First-principles data

| formula | symmetry | system | functional | result |
|---|---|---|---|---|
| BaW6AsTe7 | R3, No. 146 | - | a learned potential, on a structure that the potential relaxed and DFT didn't | equilibrium volume V_0 from ML force field relaxation only (no DFT relaxation) 25.19 Å3/atom; E_f (MLIP energy and geometry, not DFT-relaxed) -0.236 eV atom⁻¹; MLP-predicted formation energy with respect to competing phases for a structure relaxed by the MLP only, without DFT 145 meV/atom |
| Mg6RhSn10SbO30 | Cm, No. 8 | (1 3 0)-oriented surface | r2SCAN meta-GGA | surface energy per unit area 0.93 J/m2 |